Calculated properties

## ordered In0.25Al0.5Ga0.25P0.75Sb0.25 (space group Ima2)
PET-OMat-S (machine-learned potential) results
bulk modulus B: 63 GPa

## Si4H8N2S2 (space group C2/c)
rVV10 results
bulk modulus B: 12 GPa

## TlSbF6 (space group R-3)
SevenNet-l3i5 (machine-learned potential) results
bulk modulus B: 12 GPa

## Mn-Ni compound MnNi5 (space group Cmmm)
MACE-MPA-0 (machine-learned potential) results
bulk modulus B: 184 GPa

## KRhSe2 (space group R-3m)
DFT-PBEsol results
bulk modulus B: 58 GPa

## TaPd6Al (space group P4/mmm)
PET-OMat-S (machine-learned potential) results
bulk modulus B: 171 GPa

## Sb2Se (space group C2/m)
MACE-MPA-0 (machine-learned potential) results
remark: doubtful: it relaxed to a cell whose proportions differ from the given one's by over 8%
bulk modulus B: 12 GPa

## Cu2MnSiSSe3 (space group Cm)
DFT (r2SCAN) results
bulk modulus B: 71 GPa

## lanthanum ruthenium chromium silicide (LaRuCrSi2) (space group I-4m2)
DFT (r2SCAN) results
bulk modulus B: 114 GPa

## calcium manganese iodide (Ca2MnI6) (space group P-31m)
r²SCAN+rVV10 results
bulk modulus B: 14 GPa

## ordered Mg0.4Cd0.4Zn0.2Se (space group Cm)
MACE-MPA-0 (machine-learned potential) results
bulk modulus B: 45 GPa

## tin sulfide (SnS2) (space group R-3m)
r²SCAN+D3(BJ) results
bulk modulus B: 36 GPa
expt.: SnS2 (P-3m1): bulk modulus 27.9 GPa

## Mg-Pd-Cd compound MgPd5Cd2 (space group I4/mmm)
DFT-PBEsol results
bulk modulus B: 144 GPa

## ScAuSn (space group Pnma)
PET-MAD-S 1.6 (machine-learned potential) results
bulk modulus B: 92 GPa

## Pd-Ru compound PdRu8 (space group I4/mmm)
DFT (r2SCAN) results
bulk modulus B: 307 GPa

## Mg-Ru-Au compound Mg3RuAu2 (space group P4/mmm)
DFT-PBEsol results
bulk modulus B: 106 GPa

## Rh-Co-Hg-Al compound RhCoHgAl (space group F-43m), in the RhCoZnAl lattice
DFT-PBEsol results
bulk modulus B: 357 GPa

## W-Pt compound W3Pt (space group Pm-3n), in the Nb3Pt lattice
DFT (r2SCAN) results
bulk modulus B: 206 GPa

## W-Co-Pt-Ni compound W2CoPt2Ni (space group P4mm)
MACE-MPA-0 (machine-learned potential) results
bulk modulus B: 278 GPa

## iron indium tin oxide (FeIn2SnO6) (space group R3)
SevenNet-l3i5 (machine-learned potential) results
bulk modulus B: 136 GPa

## Ti5Ru3 (space group Im-3m)
DFT-PBEsol results
bulk modulus B: 197 GPa

## sodium lithium actinium phosphide (NaLi2AcP2) (space group P-3m1)
MACE-MPA-0 (machine-learned potential) results
bulk modulus B: 51 GPa

## Fe-Pd-Al compound FePd2Al3 (space group P4/mmm)
DFT (r2SCAN) results
bulk modulus B: 180 GPa

## VSn3S5Se3 (space group Cm)
SevenNet-0 (machine-learned potential) results
bulk modulus B: 30 GPa